PBEsol predicts that Ti4InO2S (P-6m2) has a resistivity at 300 K of 74.8 μΩ cm.